Calculated properties

[LDA] Pt4PdZn5 (No. 123): electronic density of states near the Fermi level (within about 0.2 eV) = 0.221 states/eV per atom